the fourth transition state in the aqueous cleavage of the Si-O bond of Si(OSiH3)2F-OSiH3 (a cluster model of SiO2) by water (helped by NH4⁺) (3 further explicit waters, etchant at 1 mol/L, associative path; at this point: Si-O breaks) was studied in B3LYP-D4/C-PCM, where its silicon–oxygen separation along the bond to the leaving group equals 2.240 Å and its absolute value of the imaginary frequency equals 106 cm⁻¹.